r2SCAN+rVV10 run on Cu(N2)(PF6) in P213 finished: formation energy = -1.96 eV/atom
r²SCAN run on Ir2Cd3 in P4132 finished: volume = 17.6 Å³/atom
r2SCAN+rVV10 run on cristobalite-like GeSe2 in I-42d finished: density = 4.73 g/cm³, cohesive energy = 3.46 eV/atom [lab value: GeSe2 (orthorhombic): density 4.345 g/cm³; GeSe2 (phase not stated): cohesive energy 3.14 eV per atom (heats of formation)]
r²SCAN run on Nb3ReAu2 in P2/m finished: magnetic moment = 0.00 μB/atom
G0W0@r2SCAN (with r2SCAN's spin-orbit coupling added) run on AlGe2Se in P-3m1 finished: calculated least direct gap by G0W0 with spin-orbit coupling = 1.27 eV, calculated excess of the least direct gap over the band gap by G0W0 with spin-orbit coupling = 0.20 eV
r2SCAN+rVV10 run on SrTa2N4 in Pnma finished: magnetic moment = 0.00 μB/atom
r2SCAN, against HSE06's band edges run on barium monotelluride (BaTe) in Cmcm, H(i) center (remark: relaxed again to a volume 8% larger than its try's) finished: defect's donor level, below the conduction-band bottom = 1.03 eV, defect's acceptor level, above the valence-band top = 0.99 eV, defect's deepest level, from the nearer band edge = 0.99 eV, formation energy of interstitial H⁺ at the valence-band top = 0.84 eV
r2SCAN+rVV10 run on AgCuI2 (213) surface in I-42d finished: surface energy = 0.25 J/m2
r²SCAN run on KCa2Ta3O10 in P-1 finished: calculated band gap = 3.28 eV
r2SCAN with spin-orbit coupling, ΔSCF scaled to measurement run on LiLa3Ta2O8F4 in C2/c, ion: Bi3+, site: La1 finished: energy of Bi³⁺'s A band in absorption = 4.47 eV, energy of Bi³⁺'s emission = 2.90 eV
r²SCAN run on Co7Al4Te2 in P4mm finished: formation energy = -0.25 eV/atom
HSE run on La4Pt2ThTe8 in I-4 finished: calculated least direct gap = 1.07 eV
r2SCAN+rVV10 run on Al2SnSe4 in C2/c finished: density = 4.37 g/cm³, cohesive energy = 3.94 eV/atom
r²SCAN run on NaRuO3 in P-31c finished: magnetic moment = 0.00 μB/atom
a calculation of effective masses (r2SCAN on HSE06's structure, without spin-orbit coupling) run on BaBAsO5 in P3121 finished: electron mass in the lightest direction = 0.51 mₑ, electron mass in the heaviest direction = 0.64 mₑ, density-of-states mass of the electrons = 0.54 mₑ, electrons' distance to the next band at their edge = 1.62 eV, electrons' least distance to the next band, among the states near their edge = 1.36 eV, distance from the electrons' edge to the other spin's = 0.00 eV
r²SCAN run on Na2SrGeSb2(PO4)6 in C2/c finished: bulk modulus = 58 GPa
r²SCAN run on ReIr4 in I4/m finished: bulk modulus = 380 GPa
r²SCAN run on Pd6InBi11 in Cm finished: density = 11.07 g/cm³, energy above competing phases = 38 meV/atom, cohesive energy = 3.10 eV/atom, states at Fermi level = 0.39 per eV per atom
r²SCAN run on Ti19N21 (20-1) surface in Cm finished: surface energy = 1.64 J/m2
HSE run on LiBaCuSnS4 in I-4 finished: calculated least direct gap = 2.42 eV
r2SCAN+rVV10 run on BiInO2(OH)2 in Cm finished: magnetic moment = 0.00 μB/atom
r²SCAN run on Cu6Te2Se in P-3m1 finished: formation energy = -0.06 eV/atom
r2SCAN+rVV10 run on TlSc13Te20 in C2/m finished: magnetic moment = 0.00 μB/atom
r2SCAN+rVV10 run on Pb8Tb18NiI18 in P-3m1 finished: shear modulus = 11 GPa, Young's modulus = 29 GPa